First-principles data

| Crystal | Symmetry | Theory | DOS within ~0.4 eV of EF [states/eV per atom] | Largest atomic spin magnetic moment [Bohr magnetons] |
|---|---|---|---|---|
| CrMnPt4Al2 | P4mm, no. 99 | HSE06 hybrid DFT | 0.260 | 4.263 |